Calculated properties

DFT (PBE) run on SnInNi₂ (110) (Fm-3m), film thickness 9.0 Å finished: average nearest-neighbor distance ⟨d_NN⟩ = 2.674 Å, slab thickness between the outermost nuclei = 7.239 Å, minimum interatomic distance = 2.586 Å
DFT (PBEsol) run on SnZnTi₂ (110) (Pmmm), film thickness 9.5 Å finished: average nearest-neighbor distance ⟨d_NN⟩ = 2.774 Å, slab thickness between the outermost nuclei = 7.901 Å, minimum interatomic distance = 2.735 Å
DFT (PBEsol) run on TiSiGe (C2/m), (100) surface, 20.6 Å film finished: average nearest-neighbor distance ⟨d_NN⟩ = 2.525 Å, slab thickness between the outermost nuclei = 18.94 Å, minimum interatomic distance = 2.415 Å
PBE+D3(BJ) run on Sb2S3 (R-3m), sheet, 2 layers finished: average nearest-neighbor distance ⟨d_NN⟩ = 2.704 Å, vertical distance between the top and bottom atoms = 15.58 Å, mean interlayer distance = 9.088 Å
DFT (PBEsol) run on BaSnS2, (010) film, about 12 Å thick, with Sr for the outermost Ba finished: average nearest-neighbor distance ⟨d_NN⟩ = 2.666 Å, vertical distance between the top and bottom atoms = 8.976 Å, substituent–host NN distance in the slab = 2.843 Å
DFT (LDA) run on Ta₃Hf₂ (100) (C2/m), film thickness 20.7 Å finished: average nearest-neighbor distance ⟨d_NN⟩ = 2.770 Å, slab thickness between the outermost nuclei = 18.92 Å, minimum interatomic distance = 2.681 Å
DFT (r2SCAN) run on chalcopyrite InAgSe₂ (110) (I-42d), film thickness 4.3 Å finished: average nearest-neighbor distance ⟨d_NN⟩ = 2.541 Å, slab thickness between the outermost nuclei = 3.200 Å, minimum interatomic distance = 2.536 Å
DFT (PBE) run on LuF₃ (11-20) (P-3m1), film thickness 3.9 Å finished: average nearest-neighbor distance ⟨d_NN⟩ = 2.130 Å, slab thickness between the outermost nuclei = 2.637 Å, minimum interatomic distance = 2.126 Å
DFT (PBE) run on ordered ZnS₀.₅Se₀.₅ (11-20) (P3m1), film thickness 3.9 Å finished: average nearest-neighbor distance ⟨d_NN⟩ = 2.304 Å, slab thickness between the outermost nuclei = 2.494 Å, minimum interatomic distance = 2.268 Å
DFT (PBEsol) run on PbFeRu₂ (110) (Fm-3m), film thickness 6.6 Å finished: average nearest-neighbor distance ⟨d_NN⟩ = 2.585 Å, slab thickness between the outermost nuclei = 5.304 Å, minimum interatomic distance = 2.506 Å
DFT (PBE) run on GaAl4P5 (R3m), (11-20) surface, 7.8 Å film finished: average nearest-neighbor distance ⟨d_NN⟩ = 2.348 Å, slab thickness between the outermost nuclei = 6.267 Å, minimum interatomic distance = 2.335 Å
DFT (PBE) run on GaSb-I (110), film thickness 6.6 Å finished: average nearest-neighbor distance ⟨d_NN⟩ = 2.683 Å, slab thickness between the outermost nuclei = 4.905 Å, minimum interatomic distance = 2.670 Å
DFT (PBEsol) run on HfSiO₄ (100) (Pmn2₁), film thickness 4.5 Å finished: average nearest-neighbor distance ⟨d_NN⟩ = 1.735 Å, slab thickness between the outermost nuclei = 4.503 Å, minimum interatomic distance = 1.555 Å
DFT (PBE) run on HfSiSe (100) (P4/nmm), film thickness 3.6 Å finished: average nearest-neighbor distance ⟨d_NN⟩ = 2.517 Å, slab thickness between the outermost nuclei = 3.018 Å, minimum interatomic distance = 2.454 Å
DFT (PBEsol) run on ZrSiC₂ (11-20) (P3m1), film thickness 4.9 Å finished: average nearest-neighbor distance ⟨d_NN⟩ = 1.944 Å, slab thickness between the outermost nuclei = 3.636 Å, minimum interatomic distance = 1.785 Å
DFT (PBEsol) run on face-centered cubic Zr (111), film thickness 7.7 Å finished: average nearest-neighbor distance ⟨d_NN⟩ = 3.066 Å, slab thickness between the outermost nuclei = 4.931 Å, minimum interatomic distance = 3.066 Å
DFT (PBEsol) run on ZnMn (110) (Pm-3m), film thickness 8.3 Å finished: average nearest-neighbor distance ⟨d_NN⟩ = 2.559 Å, slab thickness between the outermost nuclei = 6.678 Å, minimum interatomic distance = 2.555 Å
DFT (PBE) run on CuSr₂O₃ (001) (Immm), film thickness 6.4 Å finished: average nearest-neighbor distance ⟨d_NN⟩ = 2.169 Å, slab thickness between the outermost nuclei = 3.922 Å, minimum interatomic distance = 1.961 Å
DFT (PBE) run on In₃PAs₂ (11-20) (P3m1), film thickness 6.5 Å finished: average nearest-neighbor distance ⟨d_NN⟩ = 2.612 Å, slab thickness between the outermost nuclei = 4.896 Å, minimum interatomic distance = 2.541 Å
DFT (PBE) run on ordered W₀.₅Mo₀.₅Si₂ (110) (C2/m), film thickness 8.9 Å finished: average nearest-neighbor distance ⟨d_NN⟩ = 2.556 Å, slab thickness between the outermost nuclei = 7.691 Å, minimum interatomic distance = 2.527 Å
DFT (PBE) run on Fe₂Ru (001) (Fmmm), film thickness 6.2 Å finished: average nearest-neighbor distance ⟨d_NN⟩ = 2.540 Å, slab thickness between the outermost nuclei = 4.195 Å, minimum interatomic distance = 2.540 Å
PBE+D3(BJ) run on GeSe2 (P-3m1), sheet, 2 layers finished: average nearest-neighbor distance ⟨d_NN⟩ = 2.571 Å, vertical distance between the top and bottom atoms = 8.971 Å, mean interlayer distance = 5.932 Å
DFT (PBEsol) run on PtTe (10-10) (P6₃/mmc), film thickness 11.0 Å finished: average nearest-neighbor distance ⟨d_NN⟩ = 2.758 Å, slab thickness between the outermost nuclei = 9.496 Å, minimum interatomic distance = 2.744 Å
DFT (PBE) run on IrTe₂ (001) (Pa-3), film thickness 9.8 Å finished: average nearest-neighbor distance ⟨d_NN⟩ = 2.634 Å, slab thickness between the outermost nuclei = 8.284 Å, minimum interatomic distance = 2.588 Å